Relaxed structures from a DFT study of O on C's site at the coherent twin boundary on (111) in C (Fd-3m)

They can include metastable forms and reference structures, such as a clean host or a free molecule. Learned potentials proposed many of the starting structures, and made any amorphous part.

A guest at one site (C431O), relaxed in r2SCAN:
432
Lattice="7.5515 -4.3599 0 0 8.7197 0 0 0 37.0507" pbc="T T T"
C 7.551 -4.345 1.512
C 3.773 -2.165 1.509
C 6.291 -2.164 1.51
C 2.516 0.015 1.511
C 5.033 0.015 1.511
C 7.551 0.017 1.514
C 1.258 2.196 1.51
C 3.776 2.195 1.509
C 6.292 2.195 1.513
C 2.517 4.375 1.511
C 5.033 4.375 1.511
C 1.257 6.555 1.513
C 5.031 -2.89 2.021
C 7.551 -2.89 2.022
C 1.257 -0.712 2.026
C 3.774 -0.712 2.024
C 6.292 -0.71 2.025
C 2.519 1.47 2.021
C 5.034 1.468 2.026
C 7.551 1.472 2.03
C 1.258 3.65 2.025
C 3.776 3.648 2.024
C 6.292 3.648 2.026
C 2.516 5.828 2.026
C 5.029 -2.888 3.559
C 7.551 -2.887 3.56
C 1.259 -0.709 3.569
C 3.773 -0.711 3.565
C 6.291 -0.708 3.566
C 2.521 1.472 3.559
C 5.034 1.469 3.568
C 7.551 1.475 3.577
C 3.776 3.649 3.565
C 1.258 3.652 3.566
C 6.29 3.651 3.569
C 2.516 5.829 3.568
C 6.284 -3.611 4.067
C 2.516 -1.439 4.084
C 5.031 -1.436 4.076
C 7.551 -1.434 4.076
C 1.266 0.749 4.067
C 3.775 0.741 4.08
C 6.292 0.745 4.085
C 2.519 2.924 4.076
C 5.034 2.921 4.084
C 7.551 2.934 4.096
C 1.257 5.105 4.085
C 3.775 5.101 4.08
C 6.279 -3.602 5.598
C 2.516 -1.443 5.627
C 5.029 -1.436 5.615
C 7.551 -1.431 5.615
C 3.773 0.736 5.624
C 6.293 0.746 5.627
C 1.271 0.758 5.598
C 2.52 2.924 5.615
C 5.034 2.917 5.627
C 1.256 5.106 5.627
C 3.777 5.096 5.624
C 7.551 2.943 5.661
C 7.551 -4.269 6.082
C 3.777 -2.174 6.138
C 6.283 -2.154 6.123
C 2.514 0.004 6.142
C 5.033 0.011 6.136
C 7.551 0.017 6.138
C 1.266 2.206 6.123
C 3.772 2.186 6.138
C 2.517 4.371 6.136
C 5.035 4.363 6.142
C 6.289 2.2 6.155
C 1.26 6.56 6.155
O 7.551 -4.109 7.498
C 6.282 -2.154 7.663
C 2.54 -0.022 7.691
C 5.038 -0.013 7.678
C 7.551 0.007 7.68
C 1.268 2.206 7.663
C 3.766 2.166 7.679
C 6.271 2.161 7.696
C 2.511 4.347 7.678
C 5.009 4.338 7.691
C 1.278 6.521 7.696
C 3.784 6.526 7.679
C 7.551 -2.831 8.13
C 3.806 -0.739 8.195
C 6.292 -0.719 8.192
C 2.51 1.439 8.198
C 5.02 1.415 8.198
C 7.551 1.453 8.209
C 1.258 3.641 8.192
C 3.743 3.621 8.195
C 2.53 5.775 8.198
C 5.039 5.799 8.198
C 6.05 3.481 8.308
C 1.5 7.841 8.308
C 7.551 -2.935 9.72
C 3.784 -0.743 9.766
C 6.294 -0.74 9.76
C 2.515 1.436 9.762
C 5.03 1.427 9.767
C 7.551 1.438 9.77
C 1.256 3.62 9.76
C 3.765 3.617 9.766
C 6.26 3.594 9.765
C 2.52 5.787 9.767
C 5.034 5.796 9.762
C 1.29 7.954 9.765
C 7.551 4.334 10.238
C 6.295 -2.2 10.264
C 2.527 -0.016 10.293
C 5.035 -0.02 10.285
C 7.551 -0.017 10.281
C 1.255 2.159 10.264
C 3.773 2.162 10.281
C 6.287 2.152 10.296
C 2.514 4.339 10.285
C 5.023 4.344 10.293
C 1.263 6.512 10.296
C 3.777 6.521 10.281
C 6.296 -2.2 11.811
C 2.521 -0.015 11.824
C 5.035 -0.019 11.823
C 7.551 -0.018 11.821
C 1.254 2.16 11.811
C 3.774 2.162 11.821
C 6.29 2.158 11.826
C 2.515 4.341 11.823
C 5.029 4.345 11.824
C 7.551 4.342 11.801
C 1.259 6.518 11.826
C 3.776 6.522 11.821
C 5.036 -1.472 12.331
C 7.551 -1.472 12.33
C 1.256 0.709 12.327
C 3.777 0.71 12.338
C 6.292 0.707 12.339
C 2.514 2.888 12.331
C 5.032 2.889 12.337
C 7.551 2.889 12.329
C 1.258 5.067 12.339
C 3.773 5.07 12.338
C 6.293 5.069 12.327
C 2.518 7.249 12.337
C 5.035 -1.47 13.874
C 7.551 -1.47 13.873
C 1.256 0.711 13.871
C 3.776 0.711 13.877
C 6.292 0.71 13.877
C 2.515 2.89 13.874
C 5.033 2.891 13.876
C 7.551 2.893 13.872
C 1.257 5.07 13.877
C 3.774 5.071 13.877
C 6.294 5.071 13.871
C 2.517 7.251 13.876
C 7.551 -2.922 14.387
C 3.776 -0.742 14.389
C 6.293 -0.743 14.389
C 2.516 1.438 14.387
C 5.034 1.438 14.391
C 7.551 1.438 14.389
C 1.257 3.617 14.389
C 3.774 3.618 14.389
C 6.292 3.619 14.387
C 2.516 5.798 14.391
C 5.034 5.797 14.387
C 1.257 7.978 14.387
C 7.551 -2.92 15.929
C 3.776 -0.74 15.93
C 6.292 -0.741 15.93
C 2.516 1.44 15.929
C 5.034 1.44 15.93
C 7.551 1.441 15.93
C 1.257 3.619 15.93
C 3.774 3.62 15.93
C 6.292 3.62 15.929
C 2.516 5.8 15.93
C 5.034 5.799 15.929
C 1.258 7.98 15.929
C 6.292 -2.193 16.443
C 2.516 -0.013 16.443
C 5.034 -0.013 16.444
C 7.551 -0.013 16.443
C 1.257 2.167 16.443
C 3.775 2.167 16.443
C 6.292 2.168 16.443
C 2.516 4.347 16.444
C 5.033 4.347 16.443
C 7.551 4.347 16.443
C 1.258 6.527 16.443
C 3.775 6.527 16.443
C 6.292 -2.191 17.984
C 2.516 -0.011 17.984
C 5.034 -0.011 17.985
C 7.551 -0.011 17.984
C 1.258 2.169 17.984
C 3.775 2.169 17.984
C 6.292 2.169 17.985
C 2.516 4.349 17.985
C 5.033 4.349 17.984
C 7.551 4.349 17.984
C 1.258 6.529 17.985
C 3.775 6.529 17.984
C 5.034 -1.464 18.498
C 7.551 -1.464 18.498
C 1.258 0.716 18.498
C 3.775 0.716 18.498
C 6.292 0.716 18.498
C 2.516 2.896 18.498
C 5.033 2.896 18.498
C 7.551 2.896 18.498
C 1.258 5.076 18.498
C 3.775 5.076 18.498
C 6.292 5.076 18.498
C 2.516 7.256 18.498
C 5.034 -1.462 20.039
C 7.551 -1.462 20.039
C 1.258 0.718 20.039
C 3.775 0.718 20.039
C 6.292 0.718 20.039
C 2.516 2.898 20.039
C 5.033 2.898 20.039
C 7.551 2.898 20.039
C 1.258 5.078 20.039
C 3.775 5.078 20.039
C 6.292 5.078 20.039
C 2.516 7.258 20.039
C 7.551 -2.914 20.553
C 3.775 -0.734 20.553
C 6.292 -0.734 20.553
C 2.516 1.446 20.553
C 5.033 1.446 20.553
C 7.551 1.446 20.553
C 1.258 3.626 20.553
C 3.775 3.626 20.553
C 6.292 3.626 20.553
C 2.516 5.805 20.553
C 5.033 5.805 20.553
C 1.258 7.985 20.553
C 7.551 -2.912 22.094
C 3.775 -0.732 22.094
C 6.292 -0.732 22.094
C 2.516 1.448 22.094
C 5.033 1.448 22.094
C 7.551 1.448 22.094
C 1.258 3.628 22.094
C 3.775 3.628 22.094
C 6.292 3.628 22.094
C 2.516 5.807 22.094
C 5.033 5.807 22.094
C 1.258 7.987 22.094
C 6.292 -2.185 22.608
C 2.516 -0.005 22.608
C 5.033 -0.005 22.608
C 7.551 -0.005 22.608
C 1.258 2.175 22.608
C 3.775 2.175 22.608
C 6.292 2.175 22.608
C 2.516 4.355 22.608
C 5.033 4.355 22.608
C 7.551 4.355 22.608
C 1.258 6.535 22.608
C 3.775 6.535 22.608
C 6.292 -2.183 24.149
C 2.516 -0.003 24.149
C 5.033 -0.003 24.149
C 7.551 -0.003 24.149
C 1.258 2.177 24.149
C 3.775 2.177 24.149
C 6.292 2.177 24.149
C 2.516 4.357 24.149
C 5.033 4.357 24.149
C 7.551 4.357 24.149
C 1.258 6.537 24.149
C 3.775 6.537 24.149
C 5.033 -1.456 24.663
C 7.551 -1.456 24.663
C 1.258 0.724 24.663
C 3.775 0.724 24.663
C 6.292 0.724 24.663
C 2.516 2.904 24.663
C 5.033 2.904 24.663
C 7.551 2.904 24.663
C 1.258 5.084 24.663
C 3.775 5.084 24.663
C 6.292 5.084 24.663
C 2.516 7.264 24.663
C 5.033 -1.454 26.203
C 7.551 -1.454 26.203
C 1.258 0.726 26.203
C 3.775 0.726 26.203
C 6.292 0.726 26.203
C 2.516 2.906 26.203
C 5.033 2.906 26.203
C 7.551 2.906 26.203
C 1.258 5.086 26.203
C 3.775 5.086 26.203
C 6.292 5.086 26.203
C 2.516 7.266 26.203
C 5.033 -2.906 26.72
C 7.551 -2.906 26.72
C 1.258 -0.727 26.72
C 3.775 -0.727 26.72
C 6.292 -0.727 26.72
C 2.516 1.453 26.72
C 5.033 1.453 26.72
C 7.551 1.453 26.72
C 1.258 3.633 26.72
C 3.775 3.633 26.72
C 6.292 3.633 26.72
C 2.516 5.813 26.72
C 5.033 -2.904 28.285
C 7.551 -2.904 28.285
C 1.258 -0.724 28.285
C 3.775 -0.724 28.285
C 6.292 -0.724 28.285
C 2.516 1.456 28.285
C 5.033 1.456 28.285
C 7.551 1.456 28.285
C 1.258 3.636 28.285
C 3.775 3.636 28.285
C 6.292 3.636 28.285
C 2.516 5.815 28.285
C 6.292 -3.63 28.802
C 2.516 -1.45 28.802
C 5.033 -1.45 28.802
C 7.551 -1.45 28.802
C 1.258 0.73 28.802
C 3.775 0.73 28.802
C 6.292 0.73 28.802
C 2.516 2.91 28.802
C 5.033 2.91 28.802
C 7.551 2.91 28.802
C 1.258 5.089 28.802
C 3.775 5.089 28.802
C 6.292 -3.628 30.342
C 2.516 -1.448 30.342
C 5.033 -1.448 30.342
C 7.551 -1.448 30.342
C 1.258 0.732 30.342
C 3.775 0.732 30.342
C 6.292 0.732 30.342
C 2.516 2.912 30.342
C 5.033 2.912 30.342
C 7.551 2.912 30.342
C 1.258 5.091 30.342
C 3.775 5.091 30.342
C 7.551 -4.354 30.856
C 3.775 -2.174 30.856
C 6.292 -2.174 30.856
C 2.516 0.006 30.856
C 5.033 0.006 30.856
C 7.551 0.006 30.856
C 1.258 2.185 30.856
C 3.775 2.185 30.856
C 6.292 2.185 30.856
C 2.516 4.365 30.856
C 5.033 4.365 30.856
C 1.258 6.545 30.856
C 7.551 -4.352 32.397
C 3.775 -2.172 32.397
C 6.292 -2.172 32.397
C 2.516 0.008 32.397
C 5.033 0.008 32.397
C 7.551 0.008 32.397
C 1.258 2.187 32.397
C 3.775 2.187 32.397
C 6.292 2.187 32.397
C 2.516 4.367 32.397
C 5.033 4.367 32.397
C 1.258 6.547 32.397
C 5.033 -2.898 32.911
C 7.551 -2.898 32.911
C 1.258 -0.719 32.911
C 3.775 -0.719 32.911
C 6.292 -0.718 32.911
C 2.516 1.461 32.911
C 5.033 1.461 32.911
C 7.551 1.461 32.911
C 1.258 3.641 32.911
C 3.775 3.641 32.911
C 6.292 3.641 32.911
C 2.516 5.821 32.911
C 5.033 -2.897 34.452
C 7.551 -2.896 34.452
C 1.258 -0.717 34.452
C 3.775 -0.717 34.452
C 6.292 -0.716 34.452
C 2.516 1.463 34.452
C 5.034 1.463 34.452
C 7.551 1.463 34.452
C 1.258 3.643 34.452
C 3.775 3.643 34.452
C 6.292 3.643 34.452
C 2.516 5.823 34.452
C 6.292 -3.623 34.966
C 2.516 -1.443 34.966
C 5.033 -1.443 34.966
C 7.551 -1.442 34.966
C 1.258 0.737 34.966
C 3.775 0.737 34.966
C 6.292 0.737 34.966
C 2.516 2.917 34.966
C 5.034 2.917 34.966
C 7.551 2.917 34.966
C 1.258 5.097 34.966
C 3.775 5.097 34.966
C 6.292 -3.621 36.507
C 2.516 -1.441 36.507
C 5.033 -1.441 36.507
C 7.551 -1.44 36.507
C 1.258 0.739 36.507
C 3.775 0.739 36.507
C 6.292 0.739 36.507
C 2.517 2.919 36.507
C 5.034 2.919 36.507
C 7.551 2.919 36.507
C 1.258 5.099 36.507
C 3.775 5.099 36.507
C 7.551 -4.347 37.021
C 3.774 -2.167 37.02
C 6.292 -2.166 37.02
C 2.516 0.013 37.02
C 5.033 0.013 37.021
C 7.551 0.014 37.022
C 1.258 2.194 37.02
C 3.776 2.193 37.02
C 6.292 2.193 37.021
C 2.516 4.373 37.021
C 5.034 4.373 37.02
C 1.257 6.553 37.021

A guest at one site (C431O), relaxed in r2SCAN:
432
Lattice="7.5515 -4.3599 0 0 8.7197 0 0 0 37.0507" pbc="T T T"
C 3.791 -2.189 1.513
C 6.307 -2.188 1.512
C 0.014 -0.008 1.511
C 2.533 -0.008 1.509
C 5.049 -0.008 1.51
C 1.273 2.172 1.51
C 3.791 2.173 1.508
C 6.307 2.172 1.51
C 0.013 4.351 1.509
C 2.531 4.352 1.51
C 5.049 4.352 1.512
C 1.273 6.531 1.509
C 5.052 -2.916 2.029
C 1.274 -0.735 2.021
C 3.792 -0.735 2.024
C 6.307 -0.735 2.025
C 0.014 1.445 2.025
C 2.534 1.447 2.02
C 5.049 1.446 2.023
C 1.272 3.624 2.023
C 3.79 3.626 2.025
C 6.307 3.626 2.025
C 0.014 5.802 2.02
C 2.533 5.804 2.024
C 5.054 -2.918 3.576
C 1.277 -0.737 3.559
C 3.793 -0.736 3.565
C 6.307 -0.735 3.568
C 0.018 1.445 3.568
C 2.537 1.447 3.558
C 5.05 1.446 3.565
C 1.273 3.624 3.565
C 3.791 3.625 3.568
C 6.309 3.622 3.568
C 0.015 5.799 3.558
C 2.534 5.803 3.565
C 6.318 -3.648 4.095
C 2.535 -1.464 4.075
C 5.052 -1.464 4.084
C 1.283 0.722 4.066
C 3.793 0.72 4.075
C 6.306 0.719 4.08
C 0.013 2.899 4.083
C 2.531 2.899 4.08
C 5.048 2.899 4.083
C 1.273 5.075 4.075
C 3.793 5.077 4.084
C 0.016 7.247 4.066
C 2.537 -1.465 5.614
C 5.051 -1.464 5.626
C 1.294 0.722 5.598
C 3.794 0.721 5.615
C 6.304 0.723 5.623
C 0.01 2.901 5.626
C 2.526 2.899 5.623
C 5.045 2.901 5.626
C 1.273 5.074 5.615
C 3.794 5.078 5.626
C 0.022 7.239 5.598
C 6.326 -3.652 5.66
C 3.792 -2.189 6.137
C 0.08 -0.046 6.081
C 2.545 -0.006 6.122
C 5.045 -0.006 6.135
C 1.262 2.176 6.141
C 3.781 2.174 6.137
C 6.298 2.179 6.141
C 0.008 4.358 6.137
C 2.528 4.353 6.135
C 1.278 6.519 6.122
C 6.313 -2.188 6.154
C 5.052 4.347 6.154
O 0.218 -0.126 7.497
C 3.783 -2.184 7.679
C 6.288 -2.154 7.695
C 2.546 -0.005 7.662
C 5.022 0.002 7.677
C 7.545 0.014 7.679
C 1.253 2.211 7.69
C 3.76 2.179 7.679
C 6.263 2.169 7.69
C 2.509 4.37 7.677
C 5.009 4.351 7.695
C 1.277 6.518 7.662
C 1.325 -0.765 8.129
C 5.036 -2.907 8.208
C 3.784 -0.731 8.192
C 6.268 -0.696 8.197
C 5.009 1.432 8.195
C 2.503 1.455 8.197
C 7.543 1.465 8.197
C 3.737 3.64 8.197
C 1.265 3.666 8.195
C 2.525 5.809 8.192
C 7.542 -2.622 8.307
C 6.041 3.499 8.307
C 1.235 -0.713 9.719
C 5.023 -2.9 9.769
C 7.535 -2.86 9.764
C 3.764 -0.722 9.759
C 6.273 -0.711 9.766
C 2.503 1.46 9.761
C 5.017 1.453 9.765
C 7.539 1.462 9.761
C 1.25 3.649 9.765
C 3.752 3.642 9.766
C 6.245 3.624 9.764
C 2.507 5.821 9.759
C 7.53 -4.348 10.237
C 3.763 -2.172 10.28
C 6.273 -2.162 10.295
C 2.499 0.007 10.263
C 5.017 0.008 10.284
C 7.538 0.01 10.28
C 1.251 2.196 10.292
C 3.76 2.187 10.28
C 6.275 2.178 10.292
C 2.502 4.371 10.284
C 5.009 4.369 10.295
C 1.243 6.552 10.263
C 7.537 -4.352 11.8
C 3.761 -2.171 11.821
C 6.276 -2.168 11.825
C 2.499 0.006 11.811
C 5.018 0.007 11.823
C 7.538 0.009 11.82
C 1.249 2.191 11.823
C 3.761 2.187 11.82
C 6.279 2.183 11.824
C 2.503 4.37 11.823
C 5.016 4.369 11.825
C 1.245 6.553 11.811
C 6.279 -3.625 12.328
C 2.502 -1.445 12.329
C 5.019 -1.444 12.338
C 7.539 -1.444 12.336
C 1.244 0.734 12.326
C 3.76 0.734 12.331
C 6.279 0.733 12.337
C 2.505 2.916 12.337
C 5.02 2.913 12.336
C 7.538 2.916 12.326
C 1.245 5.097 12.331
C 3.76 5.096 12.338
C 6.282 -3.627 13.871
C 2.504 -1.445 13.872
C 5.021 -1.446 13.876
C 7.54 -1.445 13.875
C 1.245 0.733 13.87
C 3.761 0.733 13.873
C 6.28 0.733 13.876
C 2.506 2.915 13.876
C 5.022 2.913 13.875
C 7.54 2.915 13.87
C 1.246 5.096 13.873
C 3.762 5.095 13.877
C 5.023 -2.9 14.388
C 7.54 -2.9 14.386
C 1.246 -0.719 14.386
C 3.763 -0.72 14.388
C 6.281 -0.72 14.39
C 2.504 1.46 14.387
C 5.022 1.459 14.388
C 7.54 1.461 14.387
C 1.247 3.641 14.388
C 3.764 3.64 14.39
C 6.282 3.64 14.386
C 2.505 5.821 14.388
C 5.025 -2.901 15.929
C 7.541 -2.901 15.928
C 1.248 -0.72 15.928
C 3.765 -0.721 15.929
C 6.283 -0.721 15.93
C 2.506 1.459 15.928
C 5.023 1.459 15.929
C 7.541 1.46 15.928
C 1.248 3.64 15.929
C 3.766 3.639 15.93
C 6.283 3.639 15.928
C 2.506 5.82 15.929
C 7.542 -4.354 16.442
C 3.766 -2.174 16.442
C 6.283 -2.174 16.443
C 2.507 0.006 16.442
C 5.024 0.006 16.443
C 7.542 0.006 16.442
C 1.249 2.186 16.442
C 3.766 2.185 16.442
C 6.283 2.186 16.442
C 2.507 4.366 16.443
C 5.025 4.366 16.443
C 1.249 6.546 16.442
C 7.543 -4.355 17.983
C 3.768 -2.175 17.984
C 6.285 -2.175 17.984
C 2.509 0.005 17.984
C 5.026 0.005 17.984
C 7.543 0.005 17.984
C 1.25 2.185 17.983
C 3.767 2.185 17.984
C 6.285 2.185 17.983
C 2.509 4.365 17.984
C 5.026 4.365 17.984
C 1.25 6.545 17.984
C 6.285 -3.629 18.497
C 2.509 -1.449 18.497
C 5.027 -1.449 18.497
C 7.544 -1.449 18.497
C 1.251 0.731 18.497
C 3.768 0.731 18.497
C 6.285 0.731 18.497
C 2.509 2.911 18.497
C 5.027 2.911 18.497
C 7.544 2.911 18.497
C 1.251 5.091 18.497
C 3.768 5.091 18.497
C 6.287 -3.63 20.039
C 2.511 -1.45 20.038
C 5.028 -1.45 20.038
C 7.546 -1.45 20.038
C 1.253 0.73 20.038
C 3.77 0.73 20.038
C 6.287 0.73 20.038
C 2.511 2.91 20.038
C 5.028 2.91 20.038
C 7.545 2.91 20.038
C 1.253 5.09 20.038
C 3.77 5.09 20.038
C 5.029 -2.903 20.552
C 7.546 -2.903 20.552
C 1.253 -0.723 20.552
C 3.77 -0.723 20.552
C 6.287 -0.723 20.552
C 2.512 1.457 20.552
C 5.029 1.456 20.552
C 7.546 1.457 20.552
C 1.253 3.636 20.552
C 3.77 3.636 20.552
C 6.287 3.636 20.552
C 2.512 5.816 20.552
C 5.031 -2.904 22.093
C 7.548 -2.904 22.093
C 1.255 -0.724 22.093
C 3.772 -0.724 22.093
C 6.289 -0.724 22.093
C 2.513 1.456 22.093
C 5.031 1.456 22.093
C 7.548 1.456 22.093
C 1.255 3.635 22.093
C 3.772 3.635 22.093
C 6.289 3.635 22.093
C 2.513 5.815 22.093
C 7.548 -4.358 22.607
C 3.773 -2.178 22.607
C 6.29 -2.178 22.607
C 2.514 0.002 22.607
C 5.031 0.002 22.607
C 7.548 0.002 22.607
C 1.255 2.182 22.607
C 3.773 2.182 22.607
C 6.29 2.182 22.607
C 2.514 4.362 22.607
C 5.031 4.362 22.607
C 1.255 6.542 22.607
C 7.55 -4.359 24.148
C 3.774 -2.179 24.148
C 6.291 -2.179 24.148
C 2.516 0.001 24.148
C 5.033 0.001 24.148
C 7.55 0.001 24.148
C 1.257 2.181 24.148
C 3.774 2.181 24.148
C 6.291 2.181 24.148
C 2.516 4.361 24.148
C 5.033 4.361 24.148
C 1.257 6.541 24.148
C 6.292 -3.633 24.662
C 2.516 -1.453 24.662
C 5.033 -1.453 24.662
C 7.55 -1.453 24.662
C 1.258 0.727 24.662
C 3.775 0.727 24.662
C 6.292 0.727 24.662
C 2.516 2.907 24.662
C 5.033 2.907 24.662
C 7.55 2.907 24.662
C 1.258 5.087 24.662
C 3.775 5.087 24.662
C 6.294 -3.634 26.202
C 2.518 -1.454 26.202
C 5.035 -1.454 26.202
C 1.259 0.726 26.202
C 3.776 0.726 26.202
C 6.294 0.726 26.202
C 0.001 2.906 26.202
C 2.518 2.906 26.202
C 5.035 2.906 26.202
C 1.259 5.086 26.202
C 3.776 5.086 26.202
C 0.001 7.266 26.202
C 5.036 -2.907 26.719
C 1.26 -0.727 26.719
C 3.777 -0.727 26.719
C 6.294 -0.727 26.719
C 0.001 1.453 26.719
C 2.518 1.453 26.719
C 5.036 1.453 26.719
C 1.26 3.633 26.719
C 3.777 3.633 26.719
C 6.294 3.633 26.719
C 0.001 5.813 26.719
C 2.518 5.813 26.719
C 5.038 -2.908 28.284
C 1.262 -0.728 28.284
C 3.779 -0.728 28.284
C 6.296 -0.728 28.284
C 0.003 1.452 28.284
C 2.52 1.452 28.284
C 5.038 1.452 28.284
C 1.262 3.631 28.284
C 3.779 3.631 28.284
C 6.296 3.631 28.284
C 0.003 5.811 28.284
C 2.52 5.811 28.284
C 6.297 -3.635 28.802
C 2.521 -1.455 28.802
C 5.038 -1.455 28.802
C 1.262 0.725 28.802
C 3.779 0.725 28.802
C 6.297 0.725 28.802
C 0.004 2.905 28.802
C 2.521 2.905 28.802
C 5.038 2.905 28.802
C 1.262 5.084 28.802
C 3.779 5.084 28.802
C 0.004 7.264 28.802
C 6.298 -3.636 30.341
C 2.523 -1.456 30.341
C 5.04 -1.456 30.341
C 1.264 0.724 30.341
C 3.781 0.724 30.341
C 6.298 0.724 30.341
C 0.005 2.904 30.341
C 2.523 2.904 30.341
C 5.04 2.904 30.341
C 1.264 5.083 30.341
C 3.781 5.083 30.341
C 0.005 7.263 30.341
C 3.782 -2.183 30.855
C 6.299 -2.183 30.855
C 0.006 -0.003 30.855
C 2.523 -0.003 30.855
C 5.04 -0.003 30.855
C 1.265 2.177 30.855
C 3.782 2.177 30.855
C 6.299 2.177 30.855
C 0.006 4.357 30.855
C 2.523 4.357 30.855
C 5.04 4.357 30.855
C 1.265 6.536 30.855
C 3.783 -2.184 32.396
C 6.301 -2.184 32.396
C 0.008 -0.004 32.396
C 2.525 -0.004 32.396
C 5.042 -0.004 32.396
C 1.266 2.176 32.396
C 3.783 2.176 32.396
C 6.301 2.176 32.396
C 0.008 4.356 32.396
C 2.525 4.356 32.396
C 5.042 4.356 32.396
C 1.266 6.535 32.396
C 5.043 -2.911 32.91
C 1.267 -0.731 32.91
C 3.784 -0.731 32.91
C 6.301 -0.731 32.91
C 0.008 1.449 32.91
C 2.525 1.449 32.91
C 5.043 1.449 32.91
C 1.267 3.629 32.91
C 3.784 3.629 32.91
C 6.301 3.629 32.91
C 0.008 5.809 32.91
C 2.525 5.808 32.91
C 5.044 -2.912 34.451
C 1.269 -0.732 34.451
C 3.786 -0.732 34.451
C 6.303 -0.732 34.451
C 0.01 1.448 34.451
C 2.527 1.448 34.451
C 5.044 1.448 34.451
C 1.268 3.628 34.451
C 3.786 3.628 34.451
C 6.303 3.628 34.451
C 0.01 5.808 34.451
C 2.527 5.807 34.451
C 6.303 -3.639 34.965
C 2.528 -1.459 34.965
C 5.045 -1.459 34.965
C 1.269 0.721 34.965
C 3.786 0.721 34.965
C 6.303 0.721 34.965
C 0.01 2.9 34.965
C 2.527 2.901 34.965
C 5.045 2.901 34.965
C 1.269 5.08 34.965
C 3.786 5.081 34.965
C 0.01 7.261 34.965
C 6.305 -3.64 36.506
C 2.53 -1.46 36.506
C 5.047 -1.46 36.507
C 1.271 0.72 36.506
C 3.788 0.72 36.506
C 6.305 0.72 36.506
C 0.012 2.899 36.506
C 2.529 2.9 36.506
C 5.047 2.9 36.506
C 1.271 5.079 36.506
C 3.788 5.08 36.507
C 0.012 7.26 36.506
C 3.789 -2.188 37.021
C 6.305 -2.187 37.021
C 0.012 -0.007 37.02
C 2.53 -0.007 37.019
C 5.047 -0.007 37.02
C 1.271 2.173 37.019
C 3.789 2.174 37.019
C 6.305 2.173 37.019
C 0.012 4.352 37.019
C 2.53 4.353 37.02
C 5.047 4.353 37.021
C 1.272 6.532 37.019
